{"formula": "orthorhombic ordered CaPd2Si0.5Ge0.5P", "sg": "Amm2", "xc": "SevenNet-0 (machine-learned potential)", "formation energy [eV per atom]": -0.84}
{"formula": "Fe2AlB2", "sg": "Cmmm", "xc": "LDA", "remark": "doubtful: it includes the strain energy of another functional's geometry", "formation energy [eV per atom]": -0.48}
{"formula": "CaMg5P4", "sg": "P-3m1", "xc": "GGA-PBEsol", "formation energy [eV per atom]": -0.81}
{"formula": "cubic H1 P1 Ti1", "sg": "F-43m", "xc": "rVV10", "formation energy [eV per atom]": -0.14}
{"formula": "hexagonal Au1 Cs3 O1", "sg": "P63/mmc", "xc": "SevenNet-0+D3(BJ) (machine-learned potential)", "formation energy [eV per atom]": -0.76}
{"formula": "SrPbC4N4S4", "sg": "C2", "xc": "r²SCAN", "formation energy [eV per atom]": -0.30}
{"formula": "monoclinic Al3 P4 Zn5", "sg": "Cm", "xc": "PET-MAD-S 1.6 (machine-learned potential)", "remark": "doubtful: it relaxed to a cell whose proportions differ from the given one's by over 8%", "formation energy [eV per atom]": 0.14}
{"formula": "Au7Si", "sg": "Fm-3m", "xc": "HSE", "formation energy [eV per atom]": 0.11}
{"formula": "cubic Ba2 P1", "sg": "Fm-3m", "xc": "LDA", "formation energy [eV per atom]": -0.87}
{"formula": "trigonal Cd1 Pb2 Se3", "sg": "P-3m1", "xc": "GGA-PBEsol", "formation energy [eV per atom]": -0.51}
{"formula": "orthorhombic Mg1 S1 Se2 Zn2", "sg": "Immm", "xc": "r²SCAN", "formation energy [eV per atom]": -0.88}
{"formula": "trigonal ordered Sn0.5Si0.125Ge0.375", "sg": "P3m1", "xc": "GGA-PBEsol", "formation energy [eV per atom]": 0.06}
{"formula": "orthorhombic At3 Y1", "sg": "Cmcm", "xc": "r2SCAN+D3(BJ)", "formation energy [eV per atom]": -1.62}
{"formula": "rhombohedral Al2 As4 In5 Sb3", "sg": "R3m", "xc": "r²SCAN", "formation energy [eV per atom]": -0.32}
{"formula": "trigonal Br1 Cs1 O6 Pd1", "sg": "P312", "xc": "MACE-MPA-0+D3(BJ) (machine-learned potential)", "formation energy [eV per atom]": -0.43}
{"formula": "tetragonal In1 P1 Pt5", "sg": "P4/mmm", "xc": "PET-OMat-S (machine-learned potential)", "formation energy [eV per atom]": -0.45}
{"formula": "Na2CN2", "sg": "C2/m", "xc": "PET-OMat-S (machine-learned potential)", "formation energy [eV per atom]": -0.54}
{"formula": "monoclinic ordered In0.25Ga0.75Te0.25Se0.75", "sg": "Cm", "xc": "r2SCAN+D3(BJ)", "formation energy [eV per atom]": -0.57}
{"formula": "tetragonal As4 Cd1 Ga2 Si1", "sg": "I-42m", "xc": "HSE", "formation energy [eV per atom]": -0.33}
{"formula": "hexagonal C1 In1 V2", "sg": "P63/mmc", "xc": "GGA-PBEsol", "formation energy [eV per atom]": -0.44}
{"formula": "tetragonal Au1 Cu2 S4 Si1", "sg": "I-42m", "xc": "PET-MAD-S 1.6 (machine-learned potential)", "formation energy [eV per atom]": -0.43}
{"formula": "NiSi2", "sg": "Fm-3m", "xc": "OFR2", "formation energy [eV per atom]": -0.36, "experiment": "formation enthalpy -94.2 kJ/mol (298 K)"}
{"formula": "cubic Br6 Cs2 Mg1 Sr1", "sg": "Fm-3m", "xc": "r2SCAN+rVV10", "formation energy [eV per atom]": -2.27}
{"formula": "monoclinic H1 Rb1 Se1", "sg": "P21/m", "xc": "GGA-PBEsol", "formation energy [eV per atom]": -0.69}